Calculated properties

When GeAsP in P1, No. 1 is calculated with r2SCAN+rVV10 shifted to the HSE06 gap, the zero-frequency electronic refractive index is 3.39, the electronic part of the relative permittivity (ε_el) is 11.5, the index of refraction n for 589 nm light is 4.22, the birefringence in the long-wavelength limit is 0.296, the birefringence (λ = 589 nm) is 0.572 and the lowest photon energy with direct absorption coefficient α_dir ≥ 1 μm⁻¹ is 1.72 eV.
We ran r2SCAN+rVV10 shifted to the HSE06 gap on CmI2Br in C2/m, No. 12 and found that its zero-frequency electronic refractive index is 1.99, its electronic part of the relative permittivity (ε_el) is 3.94, its index of refraction n for 589 nm light is 2.05, its birefringence in the long-wavelength limit is 0.071, its birefringence (λ = 589 nm) is 0.086 and its Abbe number is 21.